Simulation summary

Task: estimate the rVV10 result for W3MoTe8 in #2.
Answer: near-Fermi-level density of states (DOS, window half-width ≈ 0.4 eV) 0.309 states/eV per atom and relative energy vs. Pm ordering -0.206 meV/atom

Q: What does vdW-DF give for CoIrNb2 in #166?
A: The near-Fermi-level density of states (DOS, window half-width ≈ 0.4 eV) is 1.492 states/eV per atom and the highest spin moment of any atom is 1.156 μ_B.

Task: estimate the vdW-DF-cx result for ScBaP2O8 in #164.
Answer: near-Fermi-level density of states (DOS, window half-width ≈ 0.4 eV) 0.652 states/eV per atom

Q: What does TM give for WMo2CrC4 in Pmm2 (Pmm2 order with 44% unlike pairs)?
A: The near-Fermi-level density of states (DOS, window half-width ≈ 0.4 eV) is 0.251 states/eV per atom.